Simulation summary

crystal; space group; method; remark; result
MgRh₂In; P4/mmm, tetragonal; r²SCAN; -; "elastic modulus c11 268 GPa; elastic modulus c12 77.8 GPa; elastic modulus c13 114 GPa; elastic modulus c33 238 GPa; elastic modulus c44 95.4 GPa; elastic modulus c66 60.2 GPa"
AgCuIn₂Sn₂S₈; Imm2, orthorhombic; r²SCAN; -; energy offset between the first and second valence bands 0.00 eV
Ti4WAu3; P4/mmm; r²SCAN; -; "electron occupation of the 3d subshell per titanium atom 2.9; normalized first moment of the occupied Ti 3d projected density of states about E_F -1.76 eV; electron occupation of the 5d subshell per tungsten atom 5.2; normalized first moment of the occupied W 5d projected density of states about E_F -1.96 eV; electron occupation of the 5d subshell per gold atom 9.6; normalized first moment of the occupied Au 5d projected density of states about E_F -5.24 eV"
TiMnCoGe; F4̄3m, cubic; r²SCAN; -; "density-of-states mass of conduction electrons 5.1 m₀; effective DOS N_c (T = 300 K) 2.9e+20 cm⁻³; energy separation between the two lowest conduction bands 0.14 eV; effective mass (holes) 0.56 m₀; hole density-of-states effective mass 1.1 m₀; VB effective density of states at 300 K 2.7e+19 cm⁻³"
Sr₃Ni₄Ge₄; I4̄3m, cubic; r²SCAN; -; "local magnetic moment on Ni 0.35 Bohr magnetons; local magnetic moment on Ge 0.04 Bohr magnetons"
Cu2CoF8; P-1; HSE06; -; "largest unsigned sphere-projected magnetic moment among cobalt sites 3.16 Bohr magnetons; largest unsigned sphere-projected magnetic moment among copper sites 1.06 Bohr magnetons; largest unsigned sphere-projected magnetic moment among fluorine sites 0.19 Bohr magnetons"
TaFe2; Fd-3m; r²SCAN; -; volume 13.4 Å^3/atom
LaY₂In₉; P4/mmm, tetragonal; r²SCAN; -; maximum ρλ over the transport axes 14.2 ×10⁻¹⁶ Ω m²
Li₃CrV₄O₈; C2/m, monoclinic; r2SCAN+U shifted to the HSE06 gap; -; "long-wavelength index of refraction 3.11; ion-clamped dielectric constant 9.68; long-wavelength birefringence 1.739; Δn(589 nm) 2.036; direct optical absorption onset E_onset at 1 μm⁻¹ 0.96 eV; calculated absorption edge offset above E_g 0.14 eV"
sodium hexafluoroplumbate(IV); P3̄1m, trigonal; r²SCAN; -; volume 14.2 Å^3/atom
ScUCl₆; C2/m, monoclinic; HSE06; -; calculated E_g^dir 2.00 eV
Sr₂CuRh₃O₈; Cm, monoclinic; r²SCAN; -; heat of formation -1.50 eV per atom
K₃Sr₂US₆; C2/m, monoclinic; r2SCAN+rVV10; -; spontaneous magnetization 0.035 T
Zr₃TiPd₂; Cmmm, orthorhombic; r²SCAN; -; "modulus of the palladium nuclear quadrupole coupling e²Qq/h 97.9 MHz; highest NQR transition frequency for Pd 28.4 MHz"
Li₄CuPu₃S₈; R3̄m, rhombohedral; r²SCAN; -; "local magnetic moment on Cu -0.24 Bohr magnetons; local magnetic moment on Pu 4.35 Bohr magnetons"
Co₂Ni; C2/m, monoclinic; r²SCAN; -; "electron occupation of the 3d subshell per cobalt atom 7.8; normalized first moment of the occupied Co 3d projected density of states about E_F -2.82 eV; electron occupation of the 3d subshell per nickel atom 8.8; normalized first moment of the occupied Ni 3d projected density of states about E_F -2.51 eV"
Sc6As2Te3S; C2/m; r²SCAN; metallic, and in good metals electrons carry most of the heat; "Pugh's ductility index (B/G) 1.54; longitudinal acoustic velocity 5.37 km/s; transverse sound velocity 3.17 km/s; mean acoustic wave velocity 3.51 km/s; Debye temperature 371 K; minimum lattice thermal conductivity 0.82 W/(m K)"
MoMn₈Ru₃; P3m1, trigonal; r²SCAN; -; volume 12.9 Å^3/atom
LaPdAgAu; R3m, rhombohedral; r²SCAN; -; "volume-normalized absorption cross section of a small nanosphere in water (400–700 nm) 21 μm²/μm³; volume-normalized absorption cross section of a small nanosphere in water (700–1350 nm) 5.6 μm²/μm³"
Sr3CaO4; Pm-3m; r²SCAN; -; energy offset between the first and second valence bands 0.00 eV
Ba₂Pt₄AuIn₃; P4̄m2, tetragonal; r²SCAN; -; "closest Pt–In contact distance 2.66 Å; closest Pt–Au contact distance 2.77 Å; closest Ba–Pt contact distance 3.57 Å"
BWO; Cmc2₁, orthorhombic; r²SCAN; -; "first-order pressure coefficient of the electronic gap -74.3 meV/GPa; calculated band-gap deformation potential dE_g/d ln V 4.08 eV; calculated derivative of the smallest direct gap with respect to ln V 3.82 eV; bulk modulus 54.8 GPa"
Mg3HfPt12; P4/mmm; r²SCAN; -; "electron occupation of the 5d subshell per hafnium atom 3.0; normalized first moment of the occupied Hf 5d projected density of states about E_F -3.80 eV; electron occupation of the 5d subshell per platinum atom 9.0; normalized first moment of the occupied Pt 5d projected density of states about E_F -3.37 eV"
Ca₂Ag₃AlSn₄; P4̄m2, tetragonal; r²SCAN; -; "average partial charge on calcium by Bader partitioning 1.44 e; average partial charge on silver by Bader partitioning -0.59 e; average partial charge on aluminum by Bader partitioning 1.16 e; average partial charge on tin by Bader partitioning -0.57 e"